Simulation summary

An H atom (of a hydroxyl; nearest O at 0.998 and 1.64 Å; its O has Zn at 1.91 Å (which has 3 O), In at 2.11 Å (6 O), Zn at 2.40 Å (5 O)) at interstitial H (charge -1; as a hydroxyl; nearest metals Zn at 2.2 Å, Zn at 2.4 Å, In at 2.8 Å, Ga at 2.9 Å and Zn at 3.1 Å) in InGaZnO4 in the amorphous state was studied in HSE06 on r²SCAN geometries (remark: such values missed their lab check, which had only other elements; a learned potential made the glass; metals trap two of the electrons, and in HSE06 such forms are almost never as stable as charge +1; includes a lasting rearrangement of the glass), where its quadrupolar coupling C_Q(²H) equals 0.199 MHz and its electric-field-gradient (EFG) asymmetry η equals 0.09.